Relaxed structures from a DFT study of Cu substituting for Si at the (111) twin boundary in MnP-type NiSi

They can include metastable forms and reference structures, such as a clean host or a free molecule. Learned potentials proposed many of the starting structures, and made any amorphous part.

A periodic cell (CuNi120Si119), relaxed in r2SCAN with the first 42 atoms held:
240
Lattice="10.3848 6.2326 0 -7.9396 6.2326 0 0 0 25.4229" pbc="T T T"
Ni 0.103 1.314 0
Ni -0.793 5.013 0
Ni 5.316 5.013 0
Ni -1.729 7.547 0
Ni 4.38 7.547 0
Ni 3.484 11.246 0
Si -4.029 7.242 1.133
Si 2.079 7.241 1.133
Si 8.188 7.241 1.133
Ni 2.18 2.553 1.3
Si -0.035 3.245 1.3
Si -2.482 4.264 1.333
Si 3.626 4.264 1.333
Ni 0.349 8.785 1.3
Ni 6.457 8.785 1.3
Si -1.867 9.478 1.3
Si 4.241 9.478 1.3
Si 1.794 10.497 1.333
Ni -4.705 5.041 1.553
Ni 1.403 5.041 1.553
Ni 7.512 5.041 1.553
Si -6.441 6.582 1.653
Si -0.333 6.581 1.653
Si 5.776 6.581 1.653
Si -6.441 6.582 23.769
Si -0.333 6.581 23.769
Si 5.776 6.581 23.769
Ni -4.705 5.041 23.87
Ni 1.403 5.041 23.87
Ni 7.512 5.041 23.87
Ni 2.18 2.553 24.123
Si -0.035 3.245 24.123
Si -2.482 4.264 24.09
Si 3.626 4.264 24.09
Ni 0.349 8.785 24.123
Ni 6.457 8.785 24.123
Si -1.867 9.478 24.123
Si 4.241 9.478 24.123
Si 1.794 10.497 24.09
Si -4.029 7.242 24.29
Si 2.079 7.241 24.29
Si 8.188 7.241 24.29
Ni -2.555 6.248 2.487
Ni 3.555 6.247 2.48
Ni 9.659 6.246 2.492
Ni -1.698 2.527 2.758
Ni -3.53 8.759 2.76
Ni 2.575 8.764 2.752
Si 2.135 2.172 3.504
Si 0.298 8.414 3.503
Si 6.414 8.413 3.504
Ni 0.422 3.694 3.676
Ni -1.414 9.93 3.685
Ni 4.701 9.935 3.666
Si -4.289 5.483 3.812
Si 1.814 5.479 3.803
Si 7.922 5.479 3.813
Si -1.824 4.5 3.892
Si 4.281 4.5 3.888
Si 2.448 10.729 3.896
Ni -6.525 6.243 4.006
Ni -0.417 6.246 4.003
Ni 5.691 6.246 4.002
Si 3.971 7.776 4.229
Si -0.305 1.538 4.254
Si -2.14 7.767 4.257
Ni -4.395 7.476 4.997
Ni 1.708 7.482 4.984
Ni 7.824 7.478 4.991
Ni -3.541 3.742 5.243
Ni 2.569 3.73 5.237
Ni 0.729 9.97 5.252
Si 0.315 3.432 5.969
Si -1.527 9.659 5.977
Si 4.58 9.666 5.951
Ni -1.397 4.965 6.182
Ni 4.703 4.958 6.178
Ni 2.874 11.193 6.184
Si 2.442 5.729 6.348
Si -6.117 6.734 6.33
Si -0.006 6.733 6.33
Si 6.103 6.725 6.318
Si -3.657 5.728 6.402
Si 8.557 5.73 6.398
Ni -0.428 1.263 6.541
Ni -2.262 7.489 6.547
Ni 3.856 7.503 6.494
Si -2.134 2.798 6.753
Si 3.962 2.783 6.767
Si 2.132 9.011 6.758
Ni 1.712 2.495 7.498
Ni -0.13 8.711 7.496
Ni 5.993 8.724 7.458
Ni -5.377 4.974 7.723
Ni 0.729 4.979 7.72
Ni 6.838 4.977 7.731
Si -1.51 4.696 8.481
Si 4.561 4.67 8.462
Ni 2.861 6.213 8.548
Si 2.757 10.899 8.469
Ni -3.25 6.198 8.725
Ni 8.987 6.206 8.703
Si 0.002 1.725 8.834
Si -1.838 7.931 8.842
Si 4.267 7.928 8.8
Si -5.478 6.972 8.915
Si 6.781 6.994 8.876
Ni -2.239 2.534 9.039
Si 0.65 6.953 8.959
Ni 2.021 8.742 9.045
Ni 3.839 2.53 9.063
Si -3.974 4.03 9.216
Si 0.319 10.276 9.225
Si 2.16 4.125 9.26
Ni 5.983 3.686 9.943
Ni -0.124 3.696 9.975
Ni 4.139 9.896 9.952
Ni 5.095 6.188 10.106
Ni -7.215 6.189 10.226
Ni -1.105 6.19 10.276
Cu 2.846 5.894 11.012
Si -3.334 5.832 11.071
Si 8.873 5.883 11.055
Ni -5.052 7.379 11.171
Ni 7.15 7.417 11.168
Ni 0.96 7.49 11.212
Si 4.872 8.087 11.344
Si 0.645 1.929 11.374
Si -1.805 2.985 11.412
Si 4.314 3.011 11.437
Ni -4.05 3.615 11.411
Ni 2.1 3.578 11.423
Si -1.204 8.215 11.381
Si 2.476 9.186 11.425
Ni 0.251 9.939 11.435
Si 0.552 5.263 11.527
Si -5.742 5.183 11.573
Si 6.436 5.218 11.574
Ni -1.044 1.21 12.712
Ni -1.921 4.911 12.711
Ni -2.871 7.431 12.707
Ni 2.345 11.149 12.698
Ni 3.239 7.482 12.781
Ni 4.251 4.872 12.851
Si -5.739 5.202 13.842
Si 0.356 5.201 13.804
Si 6.492 5.212 13.845
Si 0.658 1.959 14.031
Si 4.321 2.935 14.033
Si -1.779 2.981 14.006
Ni -3.989 3.678 14.018
Ni 2.106 3.665 14.009
Si -1.171 8.185 14.035
Si 4.946 8.218 14.037
Si 2.494 9.235 14.025
Ni 0.276 9.9 14.02
Ni 1.044 7.414 14.234
Ni 7.155 7.418 14.247
Ni -5.068 7.401 14.262
Si -3.317 5.873 14.366
Si 2.767 5.866 14.353
Si 8.892 5.874 14.36
Ni -7.21 6.211 15.195
Ni -1.091 6.205 15.19
Ni 4.995 6.217 15.177
Ni -0.119 3.698 15.465
Ni 5.979 3.693 15.469
Ni 4.159 9.94 15.49
Si 2.148 4.05 16.211
Si -3.96 4.051 16.221
Si 0.31 10.283 16.218
Ni -2.253 2.528 16.375
Ni 3.857 2.523 16.388
Ni 2.021 8.765 16.376
Si -5.476 6.973 16.522
Si 0.637 6.977 16.508
Si 6.736 6.974 16.505
Si -0.002 1.727 16.597
Si -1.829 7.953 16.596
Si 4.274 7.956 16.598
Ni -3.241 6.214 16.714
Ni 2.862 6.214 16.714
Ni 8.972 6.215 16.71
Si -1.516 4.687 16.953
Si 4.587 4.693 16.953
Si 2.756 10.926 16.964
Ni -5.372 4.98 17.711
Ni 0.735 4.981 17.699
Ni 6.84 4.981 17.702
Ni 1.715 2.485 17.952
Ni -0.117 8.717 17.951
Ni 5.992 8.714 17.952
Si -2.133 2.793 18.663
Si 3.973 2.793 18.672
Si 2.141 9.024 18.666
Ni -0.427 1.261 18.884
Ni -2.258 7.496 18.884
Ni 3.85 7.495 18.886
Si -3.651 5.733 19.03
Si 2.455 5.73 19.027
Si 8.564 5.73 19.026
Si -6.111 6.728 19.108
Si -0.003 6.728 19.102
Si 6.104 6.726 19.102
Ni -1.397 4.962 19.245
Ni 4.709 4.962 19.245
Ni 2.88 11.194 19.25
Si 0.31 3.432 19.462
Si -1.522 9.665 19.463
Si 4.586 9.661 19.465
Ni -3.54 3.739 20.175
Ni 2.568 3.74 20.181
Ni 0.737 9.972 20.178
Ni -4.39 7.479 20.434
Ni 1.717 7.478 20.429
Ni 7.824 7.479 20.426
Si -0.305 1.535 21.173
Si -2.134 7.769 21.173
Si 3.973 7.768 21.175
Ni -6.52 6.243 21.422
Ni -0.412 6.242 21.419
Ni 5.696 6.242 21.42
Si -1.824 4.498 21.532
Si 4.285 4.499 21.534
Si 2.453 10.731 21.535
Si -4.289 5.478 21.613
Si 1.819 5.48 21.612
Si 7.927 5.481 21.612
Ni 0.425 3.695 21.749
Ni -1.404 9.928 21.751
Ni 4.703 9.927 21.751
Si 2.137 2.176 21.92
Si 0.307 8.408 21.919
Si 6.415 8.409 21.918
Ni -1.697 2.527 22.665
Ni -3.528 8.76 22.666
Ni 2.58 8.759 22.666
Ni -2.554 6.246 22.935
Ni 3.554 6.247 22.936
Ni 9.662 6.247 22.936

A periodic cell (CuNi120Si119), relaxed in r2SCAN with the first 42 atoms held:
240
Lattice="10.3848 6.2326 0 -7.9396 6.2326 0 0 0 25.4229" pbc="T T T"
Ni 0.103 1.314 0
Ni -0.793 5.013 0
Ni 5.316 5.013 0
Ni -1.729 7.547 0
Ni 4.38 7.547 0
Ni 3.484 11.246 0
Si -4.029 7.242 1.133
Si 2.079 7.241 1.133
Si 8.188 7.241 1.133
Ni 2.18 2.553 1.3
Si -0.035 3.245 1.3
Si -2.482 4.264 1.333
Si 3.626 4.264 1.333
Ni 0.349 8.785 1.3
Ni 6.457 8.785 1.3
Si -1.867 9.478 1.3
Si 4.241 9.478 1.3
Si 1.794 10.497 1.333
Ni -4.705 5.041 1.553
Ni 1.403 5.041 1.553
Ni 7.512 5.041 1.553
Si -6.441 6.582 1.653
Si -0.333 6.581 1.653
Si 5.776 6.581 1.653
Si -6.441 6.582 23.769
Si -0.333 6.581 23.769
Si 5.776 6.581 23.769
Ni -4.705 5.041 23.87
Ni 1.403 5.041 23.87
Ni 7.512 5.041 23.87
Ni 2.18 2.553 24.123
Si -0.035 3.245 24.123
Si -2.482 4.264 24.09
Si 3.626 4.264 24.09
Ni 0.349 8.785 24.123
Ni 6.457 8.785 24.123
Si -1.867 9.478 24.123
Si 4.241 9.478 24.123
Si 1.794 10.497 24.09
Si -4.029 7.242 24.29
Si 2.079 7.241 24.29
Si 8.188 7.241 24.29
Ni -2.556 6.249 2.488
Ni 3.553 6.246 2.485
Ni 9.66 6.246 2.488
Ni -1.699 2.526 2.755
Ni -3.53 8.76 2.76
Ni 2.579 8.759 2.756
Si 2.135 2.177 3.504
Si 0.307 8.406 3.507
Si 6.412 8.404 3.502
Ni 0.423 3.697 3.671
Ni -1.407 9.924 3.676
Ni 4.702 9.926 3.672
Si -4.293 5.481 3.809
Si 1.819 5.481 3.818
Si 7.927 5.473 3.814
Si -1.825 4.499 3.884
Si 4.282 4.498 3.894
Si 2.45 10.727 3.889
Ni -6.525 6.239 3.998
Ni -0.414 6.243 4.002
Ni 5.695 6.24 3.999
Si 3.969 7.764 4.246
Si -0.306 1.537 4.25
Si -2.14 7.767 4.256
Ni -4.396 7.477 4.994
Ni 1.715 7.475 4.998
Ni 7.821 7.47 4.989
Ni -3.541 3.735 5.237
Ni 2.564 3.746 5.242
Ni 0.738 9.967 5.246
Si 0.31 3.429 5.965
Si -1.524 9.662 5.965
Si 4.588 9.658 5.958
Ni -1.413 4.954 6.165
Ni 4.704 4.958 6.181
Ni 2.876 11.18 6.175
Si -6.115 6.702 6.311
Si -0.007 6.714 6.322
Si 6.104 6.713 6.319
Si -3.658 5.724 6.395
Si 2.457 5.719 6.438
Si 8.554 5.721 6.405
Ni -0.438 1.253 6.529
Ni -2.263 7.494 6.544
Ni 3.858 7.49 6.527
Si -2.138 2.783 6.744
Si 3.965 2.801 6.762
Si 2.145 9.011 6.763
Ni 1.738 2.44 7.402
Ni -0.105 8.713 7.464
Ni 5.996 8.71 7.462
Ni -5.372 4.968 7.726
Ni 0.706 4.991 7.683
Ni 6.821 4.973 7.727
Si 4.496 4.625 8.495
Si -1.498 4.663 8.458
Si 2.762 10.925 8.466
Ni -3.213 6.174 8.699
Ni 9.007 6.239 8.705
Ni 2.9 6.257 8.712
Si 0.049 1.794 8.802
Si -1.77 7.913 8.826
Si 4.285 7.965 8.816
Si 0.676 6.938 8.903
Si -5.446 7.009 8.872
Si 6.753 6.965 8.895
Ni 4.011 2.42 9.006
Ni -2.251 2.507 9.019
Ni 2.022 8.772 9.052
Si -3.945 4.034 9.205
Si 0.325 10.301 9.193
Cu 2.175 3.977 9.293
Ni 6.013 3.685 9.937
Ni 4.162 9.93 9.95
Ni -0.187 3.69 10
Ni -7.185 6.23 10.203
Ni -1.075 6.189 10.232
Ni 5.02 6.195 10.207
Si 2.789 5.803 11.025
Si -3.308 5.866 11.047
Si 8.915 5.881 11.044
Ni -5.041 7.413 11.131
Ni 1.07 7.403 11.168
Ni 7.159 7.404 11.158
Si 0.674 1.984 11.35
Si -1.8 2.961 11.416
Si 4.318 2.975 11.357
Ni -4.007 3.664 11.414
Si -1.153 8.185 11.373
Si 4.937 8.179 11.361
Si 2.505 9.203 11.405
Ni 0.294 9.9 11.394
Si -5.726 5.224 11.563
Si 0.425 5.191 11.559
Si 6.496 5.2 11.561
Ni 2.132 3.64 11.661
Ni -1.014 1.202 12.708
Ni -1.913 4.904 12.712
Ni 4.208 4.908 12.717
Ni -2.849 7.439 12.699
Ni 3.253 7.422 12.691
Ni 2.361 11.136 12.708
Si -5.724 5.214 13.832
Si 0.399 5.188 13.838
Si 6.493 5.209 13.831
Si 0.677 1.975 14.018
Si -1.772 2.97 14.008
Si 4.336 2.971 13.986
Ni -3.993 3.666 14.008
Si -1.165 8.185 14.038
Si 4.941 8.189 14.026
Si 2.498 9.194 13.997
Ni 0.284 9.895 14.004
Ni 2.138 3.661 14.112
Ni 1.056 7.404 14.248
Ni -5.051 7.412 14.259
Ni 7.162 7.41 14.255
Si -3.313 5.872 14.355
Si 2.798 5.874 14.372
Si 8.899 5.868 14.358
Ni -7.205 6.216 15.18
Ni -1.09 6.202 15.186
Ni 5.016 6.206 15.187
Ni -0.124 3.695 15.479
Ni 5.991 3.694 15.461
Ni 4.154 9.928 15.456
Si -3.961 4.049 16.209
Si 0.322 10.281 16.207
Si 2.15 4.062 16.271
Ni -2.247 2.53 16.376
Ni 3.854 2.538 16.367
Ni 2.031 8.759 16.373
Si -5.474 6.98 16.514
Si 0.638 6.974 16.512
Si 6.748 6.975 16.514
Si 0.006 1.723 16.598
Si -1.834 7.955 16.591
Si 4.285 7.96 16.592
Ni -3.243 6.214 16.706
Ni 2.872 6.225 16.725
Ni 8.98 6.213 16.707
Si 2.763 10.922 16.948
Si -1.519 4.691 16.957
Si 4.599 4.693 16.956
Ni -5.371 4.979 17.698
Ni 0.73 4.986 17.722
Ni 6.849 4.978 17.699
Ni -0.117 8.717 17.943
Ni 5.999 8.717 17.949
Ni 1.715 2.48 17.968
Si -2.131 2.793 18.666
Si 3.975 2.795 18.659
Si 2.143 9.023 18.662
Ni -0.426 1.261 18.886
Ni -2.257 7.495 18.882
Ni 3.855 7.498 18.884
Si -3.65 5.73 19.023
Si 2.46 5.735 19.036
Si 8.568 5.73 19.024
Si -6.111 6.721 19.106
Si -0.004 6.735 19.109
Si 6.109 6.726 19.103
Ni -1.396 4.963 19.248
Ni 4.716 4.961 19.248
Ni 2.881 11.191 19.242
Si 0.307 3.43 19.472
Si -1.519 9.662 19.459
Si 4.591 9.663 19.461
Ni -3.537 3.74 20.177
Ni 2.572 3.74 20.18
Ni 0.739 9.971 20.174
Ni -4.39 7.479 20.424
Ni 1.72 7.481 20.433
Ni 7.828 7.477 20.429
Si -0.302 1.534 21.176
Si -2.135 7.768 21.172
Si 3.976 7.769 21.173
Ni -6.519 6.241 21.421
Ni -0.412 6.243 21.421
Ni 5.698 6.243 21.419
Si -1.822 4.498 21.534
Si 4.285 4.5 21.535
Si 2.454 10.729 21.531
Si -4.288 5.48 21.611
Si 1.82 5.48 21.614
Si 7.929 5.478 21.611
Ni -1.405 9.927 21.747
Ni 4.705 9.928 21.75
Ni 0.428 3.694 21.755
Si 2.14 2.174 21.918
Si 0.307 8.41 21.919
Si 6.417 8.409 21.918
Ni -1.696 2.526 22.666
Ni -3.528 8.76 22.664
Ni 2.582 8.76 22.665
Ni -2.554 6.247 22.935
Ni 3.555 6.247 22.936
Ni 9.662 6.245 22.935

A periodic cell (CuNi120Si119), relaxed in r2SCAN with the first 42 atoms held:
240
Lattice="10.3848 6.2326 0 -7.9396 6.2326 0 0 0 25.4229" pbc="T T T"
Ni 0.103 1.314 0
Ni -0.793 5.013 0
Ni 5.316 5.013 0
Ni -1.729 7.547 0
Ni 4.38 7.547 0
Ni 3.484 11.246 0
Si -4.029 7.242 1.133
Si 2.079 7.241 1.133
Si 8.188 7.241 1.133
Ni 2.18 2.553 1.3
Si -0.035 3.245 1.3
Si -2.482 4.264 1.333
Si 3.626 4.264 1.333
Ni 0.349 8.785 1.3
Ni 6.457 8.785 1.3
Si -1.867 9.478 1.3
Si 4.241 9.478 1.3
Si 1.794 10.497 1.333
Ni -4.705 5.041 1.553
Ni 1.403 5.041 1.553
Ni 7.512 5.041 1.553
Si -6.441 6.582 1.653
Si -0.333 6.581 1.653
Si 5.776 6.581 1.653
Si -6.441 6.582 23.769
Si -0.333 6.581 23.769
Si 5.776 6.581 23.769
Ni -4.705 5.041 23.87
Ni 1.403 5.041 23.87
Ni 7.512 5.041 23.87
Ni 2.18 2.553 24.123
Si -0.035 3.245 24.123
Si -2.482 4.264 24.09
Si 3.626 4.264 24.09
Ni 0.349 8.785 24.123
Ni 6.457 8.785 24.123
Si -1.867 9.478 24.123
Si 4.241 9.478 24.123
Si 1.794 10.497 24.09
Si -4.029 7.242 24.29
Si 2.079 7.241 24.29
Si 8.188 7.241 24.29
Ni -2.556 6.247 2.496
Ni 3.552 6.246 2.487
Ni 9.657 6.246 2.493
Ni -1.699 2.531 2.761
Ni -3.526 8.759 2.761
Ni 2.576 8.76 2.758
Si 2.134 2.179 3.507
Si 0.302 8.412 3.511
Si 6.41 8.415 3.508
Ni 0.421 3.7 3.681
Ni -1.412 9.928 3.691
Ni 4.695 9.932 3.676
Si -4.295 5.483 3.814
Si 1.815 5.484 3.816
Si 7.919 5.483 3.817
Si -1.828 4.501 3.909
Si 4.278 4.498 3.892
Si 2.443 10.73 3.896
Ni -6.529 6.246 4.005
Ni -0.419 6.247 4.017
Ni 5.688 6.245 4.005
Si 3.964 7.769 4.249
Si -0.309 1.542 4.258
Si -2.14 7.768 4.268
Ni -4.396 7.481 4.998
Ni 1.705 7.476 5.006
Ni 7.819 7.487 5
Ni 2.562 3.74 5.248
Ni -3.551 3.746 5.257
Ni 0.726 9.972 5.261
Si 0.303 3.452 5.975
Si -1.528 9.656 5.987
Si 4.57 9.658 5.96
Ni -1.408 4.975 6.217
Ni 4.7 4.964 6.181
Ni 2.868 11.192 6.181
Si -6.128 6.738 6.32
Si 6.096 6.728 6.32
Si -3.667 5.738 6.403
Si 2.44 5.725 6.413
Si 8.554 5.739 6.398
Si -0.005 6.732 6.356
Ni -0.438 1.277 6.547
Ni 3.842 7.495 6.534
Ni -2.265 7.495 6.568
Si -2.143 2.812 6.768
Si 3.963 2.795 6.767
Si 2.12 9.011 6.777
Ni 1.705 2.499 7.483
Ni -0.136 8.702 7.524
Ni 5.978 8.718 7.477
Ni -5.393 4.979 7.714
Ni 6.831 4.984 7.727
Ni 0.722 4.994 7.766
Si -1.505 4.725 8.547
Si 4.569 4.692 8.468
Si 2.738 10.917 8.46
Ni -3.259 6.217 8.723
Ni 2.852 6.217 8.712
Ni 8.968 6.23 8.703
Si -0.018 1.761 8.838
Si 4.255 7.955 8.822
Si -5.488 6.982 8.892
Si 6.723 6.976 8.912
Si -1.83 7.921 8.886
Ni -2.267 2.528 9.039
Si 0.613 6.94 9.025
Ni 3.843 2.537 9.057
Ni 2 8.754 9.073
Si -3.977 4.05 9.206
Si 0.313 10.306 9.219
Si 2.118 4.066 9.262
Ni 5.981 3.711 9.947
Ni 4.139 9.931 9.944
Ni -0.113 3.704 9.992
Ni -7.221 6.2 10.21
Ni 4.971 6.212 10.239
Ni -1.084 6.215 10.439
Si -3.353 5.848 11.045
Si 2.698 5.843 11.074
Si 8.881 5.931 11.062
Ni -5.035 7.384 11.147
Ni 7.13 7.434 11.17
Si 0.732 1.944 11.306
Ni 1.051 7.452 11.273
Si -1.858 3.001 11.354
Si 4.341 2.964 11.415
Ni 2.202 3.643 11.43
Ni -4.053 3.664 11.422
Si 4.896 8.189 11.375
Si -1.162 8.275 11.39
Si 2.49 9.249 11.419
Ni 0.278 9.97 11.427
Si -5.764 5.209 11.579
Si 6.464 5.237 11.578
Ni -0.999 1.27 12.712
Cu 0.048 3.72 12.712
Ni -2.039 4.937 12.711
Ni 4.175 4.917 12.71
Si 0.022 6.006 12.71
Ni -2.826 7.432 12.711
Ni 3.222 7.444 12.711
Ni 2.346 11.182 12.71
Si -5.764 5.209 13.844
Si 6.463 5.237 13.845
Si 4.341 2.965 14.008
Ni 2.202 3.642 13.992
Ni -4.054 3.663 14.001
Si 4.896 8.187 14.047
Si -1.162 8.274 14.033
Si 2.489 9.25 14.003
Ni 0.277 9.969 13.995
Si 0.732 1.943 14.116
Si -1.858 3.001 14.069
Ni 1.051 7.452 14.148
Si 2.699 5.843 14.347
Ni -5.035 7.383 14.277
Ni 7.131 7.433 14.253
Si -3.353 5.847 14.376
Si 8.882 5.93 14.359
Ni -1.085 6.214 14.983
Ni -7.222 6.2 15.214
Ni 4.971 6.211 15.185
Ni -0.113 3.704 15.43
Ni 5.981 3.71 15.476
Ni 4.139 9.93 15.479
Si -3.977 4.049 16.217
Si 2.117 4.066 16.161
Si 0.313 10.306 16.203
Ni 2 8.754 16.348
Ni -2.267 2.528 16.382
Ni 3.842 2.537 16.364
Si 0.612 6.94 16.396
Si -5.489 6.983 16.532
Si 6.722 6.976 16.511
Si -1.831 7.92 16.537
Si -0.018 1.761 16.586
Si 4.254 7.955 16.602
Ni -3.261 6.217 16.699
Ni 2.851 6.217 16.71
Ni 8.967 6.23 16.72
Si -1.505 4.725 16.875
Si 4.569 4.691 16.954
Si 2.738 10.916 16.962
Ni -5.393 4.978 17.709
Ni 0.722 4.995 17.657
Ni 6.832 4.984 17.696
Ni 1.705 2.499 17.941
Ni -0.136 8.701 17.899
Ni 5.978 8.717 17.946
Si 2.12 9.01 18.645
Si -2.143 2.812 18.654
Si 3.963 2.795 18.655
Ni -0.438 1.277 18.877
Ni -2.265 7.495 18.855
Ni 3.842 7.495 18.889
Si -3.666 5.737 19.018
Si 2.44 5.725 19.009
Si 8.555 5.738 19.023
Si -6.129 6.738 19.103
Si -0.006 6.731 19.067
Si 6.096 6.728 19.103
Ni -1.409 4.975 19.205
Ni 4.7 4.963 19.242
Ni 2.868 11.191 19.241
Si 0.303 3.453 19.448
Si -1.528 9.656 19.436
Si 4.569 9.658 19.463
Ni -3.551 3.746 20.166
Ni 2.562 3.74 20.174
Ni 0.726 9.972 20.161
Ni -4.396 7.48 20.425
Ni 1.704 7.475 20.416
Ni 7.819 7.486 20.422
Si -0.309 1.542 21.165
Si -2.14 7.768 21.155
Si 3.964 7.768 21.174
Ni -6.528 6.246 21.417
Ni -0.418 6.247 21.405
Ni 5.689 6.244 21.418
Si -1.827 4.501 21.513
Si 4.278 4.498 21.53
Si 2.444 10.729 21.526
Si -4.295 5.482 21.609
Si 1.814 5.483 21.607
Si 7.919 5.482 21.606
Ni 0.421 3.699 21.744
Ni -1.412 9.927 21.733
Ni 4.696 9.931 21.749
Si 2.134 2.179 21.916
Si 0.302 8.412 21.912
Si 6.41 8.414 21.915
Ni -1.699 2.531 22.662
Ni -3.527 8.759 22.662
Ni 2.575 8.76 22.665
Ni -2.556 6.246 22.927
Ni 3.551 6.246 22.935
Ni 9.657 6.246 22.929
